We ran sX-LDA on MnSbS2Cl in Pnma (remark: not the ground state) and found that its magnetic moment per atom is 1.00 μB per atom.